| formula | symmetry | system | theory | result |
|---|---|---|---|---|
| Al2B2N3P | Pmm2 | - | LDA | effective mass of electrons 0.34 mₑ |
| Pt4GeSi | C2/m | at 1.5 GPa | PBEsol | DOS within ~0.2 eV of E<sub>F</sub> 0.250 states/eV per atom |
| Ba2ScNbO6 | Amm2 | - | rSCAN | computed band gap E<sub>g</sub> 1.9 eV |
| ordered Ba<sub>0.5</sub>Ca<sub>0.5</sub>Hf<sub>0.5</sub>Ti<sub>0.5</sub>O<sub>3</sub> | I-4, no. 82 | (001)-plane biaxial strain: -4.5% | LDA | a-axis lattice constant 5.303 angstrom; lattice parameter c 8.321 angstrom; ρ<sub>calc</sub> 7.094 g/cm³; average nearest-neighbor distance 2.052 angstrom; d<sub>min</sub>(Ti–first shell) 1.884 angstrom; maximum distance from Ti to its first-shell neighbors 2.056 angstrom |